Computed values

Calculations on hexagonal AlB5N6 (No. 189) with PET-MAD-S 1.6 (machine-learned potential) (remark: doubtful: it includes the strain energy of another functional's geometry) yield a mixing energy relative to BN and AlN in the P-6m2 structure of 154.7 meV/atom.